Within r²SCAN with a full core hole, an O atom (neighbours Ga at 1.84 Å (which has 4 O), Ga at 1.85 Å (5 O), In at 2.24 Å (5 O)) in a-In-Ga-O (cation ratio In:Ga = 1:5) (sample 3, generated by quenching, no defect introduced, smeared by 1 eV, energy axis anchored to the peak position measured for ZnO) (remark: such values missed their lab check; a learned potential made the glass) is found to have an O K-edge NEXAFS peak position (5th of 5) of 544.8 eV.